DFT results

crystal & space group & case & functional & remark & result \\
\hline
Ti at one N site 2.1 Å deep in the TiN(100) slab & - & Ti moves off-site on relaxation & rev-vdW-DF2 & metastable, as a structure with a displaced host atom lies over 1 eV lower & Ti height above the topmost atoms of the clean surface -2.54 Å; off-center displacement of Ti 0.90 Å; distance d(Ti–Ti) to the nearest Ti 2.11 Å; distance between Ti and the closest N atom 2.21 Å; Bader charge on Ti 0.19 e; maximum displacement of the host atoms 0.45 Å \\
inward diffusion of H at the Mo(111) surface & - & 1.9 H atoms/nm², from its most stable site on the surface to that up to 2.15 Å deep, no tunneling & BEEF-vdW + harmonic transition-state theory on rescaled rev-vdW-DF2 geometries and vibrations & the same calculation in rev-vdW-DF2 missed its lab check; run without spin, though it may be magnetic & log₁₀[k(200 °C)/s⁻¹] -3.9; log₁₀[k(300 °C)/s⁻¹] -1.0; log₁₀[k(400 °C)/s⁻¹] 1.1 \\
GaN(101̄0) passivated with one NH₂ group on every outermost Ga and one H atom on every outermost N & - & band of the bend of NH bonded to Ga and Si (the higher in wavenumber of 2 such; one mode per cell) at the reacting site after the step N-H* + SiMe3(NMe2) → N-SiMe3* + HNMe2, 1.0 nm² supercell & rev-vdW-DF2 & the product may have lower forms & harmonic vibrational frequency 1160 cm^-1 \\
conversion of aqueous [Y(NH₂OH)(H₂O)₇]³⁺ into [Y(NH₂O)(H₂O)₆]²⁺, H₂O and H⁺ & - & ligand, in any protonation state: hydroxylamine & ωB97M-V/SMD//B3LYP-D4 with no outer waters and a literature proton hydration energy & this method missed its lab check; the method's mean absolute error on like measurements is 4.1 log units & −log Ka at 25 °C 4.2; ΔrG⦵(25 °C) 23.9 kJ/mol \\
SiH₃SiH₂SiH₂ adsorbed on a silicon-terminated TaSi₂(101̄2) slab precovered with 9.2 chlorine atoms per nm² & - & 1.53 nm² surface supercell & r2SCAN+rVV10//rev-vdW-DF2 & the same calculation in rev-vdW-DF2 missed its lab check on clean surfaces; the surface itself rearranges; the layer rearranges into a higher form than its reference, and a lower one may exist; the layer has a lower arrangement that the search missed; may include a further rebuilding of the surface; the layer is metastable & E_form using SiH₄ gas and H₂ gas as references 0.65 eV \\
amorphous Ga-Zn oxide (Ga:Zn = 1:2) & - & O atom (neighbours Ga at 1.83 Å (which has 4 O), Ga at 1.84 Å (4 O), Zn at 1.97 Å (4 O)), defect-free, quenched sample 2, 1 eV broadening, energy scale calibrated to ZnO's measured peak & r2SCAN with half a core hole & not checked against measurements; a learned potential made the glass & O K-edge σ_abs at peak 1 of 3 1.04 Mb; O K-edge XANES peak height (absolute cross section, 2nd of 3 peaks) 1.21 Mb; O K-edge absorption cross section at the 3rd of 3 peaks 0.60 Mb \\
cubic TiC & Fm3̄m, #225 & interstitial S (Sᵢ) diffusion, in its equilibrium configuration S kicks out a host C atom and occupies its site & PBEsol on rescaled r2SCAN geometries & not checked against measurements; the lowest interstitial has a host atom off its site, which may take a high barrier to reach; in the undisturbed crystal it would dissolve less, bind to vacancies much more strongly and perhaps move faster; a lower path may have been missed; reaching this path from the most stable site may cost more & classical energy barrier to three-dimensional migration (no ZPE) 5.74 eV; ZPE-corrected 3D migration barrier (ZPE from r2SCAN) 5.72 eV \\
Mo diffusion in bulk fcc Rh & - & - & PBEsol & the same calculation in r2SCAN missed its lab check & energy barrier for migration of the pair formed by Mo on a Rh site and a Rh vacancy 2.26 eV \\
tetragonal SrTiO3 & I4/mcm & Mo on Ti's site, net spin 1 μB at charge +1 and 2 μB at charge 0 & DD-r2SCAN & depends on the cell's size; may include a distortion of the host itself; such values missed their lab check & reorganization energy in charge state +1, from the optimized geometry of charge state 0 0.93 eV; Huang-Rhys parameter for charge state +1, from the relaxed geometry of charge state 0 19; effective phonon energy ħΩ in charge state +1, along the +1/0 configuration coordinate 40 meV; reorganization energy in charge state 0, from the optimized geometry of charge state +1 0.87 eV; Huang-Rhys parameter for charge state 0, from the relaxed geometry of charge state +1 18; effective phonon energy ħΩ in charge state 0, along the +1/0 configuration coordinate 40 meV \\
reaction Ni(iPr-dad)2* → Ni(CH3CH(CH3)NCHCHNC(CH3)CH3)(iPr-dad)* + H* on Ni/Si-terminated NiSi(111) precovered with 3.9 CH3 per nm² & - & 1.54 nm² cell, iPr-dad: 1,4-diisopropyl-1,4-diazabutadiene & RPBE//rev-vdW-DF2 & it binds differently on the clean surface & ETS(covered) − ETS(clean), both relative to the gas phase 1.34 eV \\
HfO₂(001) (monoclinic, clean surface) & - & C atom (in C5HF6O2; bonded to 3 F and C; C-F 1.34 to 1.35 Å, C-C 1.51 Å) of reacted hexafluoroacetylacetone (enol) (split into C5HF6O2 (on Hf and O) and H (on O)), coverage 0.95 × 10¹⁴ cm⁻² & PBEsol ΔSCF on r2SCAN+rVV10 geometries & not checked against measurements; the surface is metastable, as it has a lower form; other products may be lower & C 1s XPS chemical shift vs. gas-phase Hhfac (reference C bound to 3 F and C, heavy-neighbor distances 1.34, 1.34, 1.34 and 1.52 Å) -2.03 eV \\
α-cristobalite SiO2(101) with 4.9 single silanols per nm² & - & C atom (in C2H6Al; bonded to 2 H, C and Al) of the adsorbed product of the step O-AlEt2* → O-AlHEt* + CH2=CH2 (earlier: AlEt3 monomer binds at O-H and loses Et as C2H6), coverage 0.61 per nm² & r2SCAN+rVV10 & the product may have lower forms & carbon–hydrogen bond length 1.10 Å; C-C bond distance 1.54 Å; carbon–aluminum bond length 1.96 Å; height above the topmost non-hydrogen atom of the adsorbate-free surface 2.2 Å \\